Simulation summary

| crystal | space group | theory | remark | formation energy [eV per atom] | experiment |
|---|---|---|---|---|---|
| Sn<sub>2</sub>HfSiO<sub>8</sub> | P3m1 | PW91 | doubtful: it includes the strain energy of another functional's geometry | -1.92 | - |
| titanium monosilicide | Cmmm | r2SCAN meta-GGA | - | -0.53 | TiSi (Pnma): formation enthalpy = -39.2 kcal/mol (298 K) |
| ordered Sc<sub>0.5</sub>In<sub>0.5</sub>N | P4/mmm | GGA-PBE | - | -0.92 | - |
| ordered Sc<sub>0.5</sub>Al<sub>0.5</sub>N | P3m1 | BLYP | doubtful: it includes the strain energy of another functional's geometry | -1.80 | - |
| Al<sub>9</sub>PdNiEu | P-6m2 | SevenNet-l3i5 (machine-learned potential) | - | -0.42 | - |
| ordered Sn<sub>0.2</sub>Ge<sub>0.8</sub> | R3m | SCAN | - | 0.06 | - |
| TiPbLa<sub>2</sub>O<sub>6</sub> | R-3 | GGA-PBEsol | - | -2.90 | - |
| Pd<sub>2</sub>FeGe<sub>2</sub> | Pmma | GGA-PBE | - | -0.16 | - |
| Pt<sub>3</sub>IrSi<sub>4</sub> | I4mm | MACE-MPA-0 (machine-learned potential) | - | -0.58 | - |
| TeO2 | P212121 | SevenNet-0 (machine-learned potential) | - | -1.07 | TeO2 (P41212): formation enthalpy = -77.69 kcal/mol (298 K) |
| CoBN2 | P-6m2 | rev-vdW-DF2 | - | 0.09 | - |
| HfZrTi2S8 | C2/m | PET-OMAD-S (machine-learned potential) | - | -1.46 | - |
| ReMo<sub>3</sub>S<sub>8</sub> | Pmm2 | r2SCAN+rVV10 | - | -0.90 | - |
| MoTiCN | R3m | r2SCAN meta-GGA | doubtful: it includes the strain energy of another functional's geometry | -0.88 | - |
| Sr2Zn4TlIn | R-3m | LAK | doubtful: it includes the strain energy of another functional's geometry | -0.09 | - |
| LiK<sub>5</sub>Se<sub>3</sub> | P-62m | GGA-PBE | - | -1.01 | - |
| Nb<sub>2</sub>ZrHfO<sub>8</sub> | Pm | MACE-MPA-0 (machine-learned potential) | - | -3.06 | - |
| IrBi2 | P21/c | revTPSS | doubtful: it includes the strain energy of another functional's geometry | 0.02 | - |
| Be<sub>2</sub>CaGe<sub>2</sub> | P4/nmm | PET-OMAD-S (machine-learned potential) | - | -0.32 | - |
| Co3NiSb12 | R-3 | GGA-PBE | - | -0.17 | - |
| K6Cl5Br | Cmmm | PET-OMAD-S (machine-learned potential) | - | -1.91 | - |
| TaSbSe5 | I4mm | GGA-PBE | - | 0.04 | - |
| Pb<sub>3</sub>Si<sub>3</sub>CGe<sub>5</sub> | P3m1 | GGA-PBEsol | - | 0.45 | - |
| Cr<sub>10</sub>BSi<sub>6</sub> | P-31m | GGA-PBE | - | -0.33 | - |
| CoPd<sub>5</sub>Si<sub>2</sub>Ge | Pm | GGA-PBEsol | - | -0.63 | - |
| ordered Ta<sub>0.5</sub>Nb<sub>0.5</sub>N | P-6 | GGA-PBEsol | - | -1.34 | - |
| Ge5C | I-4m2 | MACE-MPA-0 (machine-learned potential) | - | 0.34 | - |
| In2ScAlO4 | P-3m1 | SevenNet-0 (machine-learned potential) | - | -2.23 | - |
| V2CrFe | P4/mmm | GGA-PBE | - | -0.16 | - |
| Nb2CAs MAX phase | P63/mmc | WC | doubtful: it includes the strain energy of another functional's geometry | -0.75 | - |
| AlGa<sub>4</sub>SbAs<sub>4</sub> | R3m | SevenNet-0 (machine-learned potential) | - | -0.32 | - |
| lead zirconate titanate 50/50 | Pmm2 | r2SCAN meta-GGA | doubtful: it includes the strain energy of another functional's geometry | -2.66 | - |